Formula; Space group; Case; Theory; Surface energy per unit area [J m-2]
FeNbO4; C2/m, monoclinic; (40-1) face; r2SCAN+U; 0.79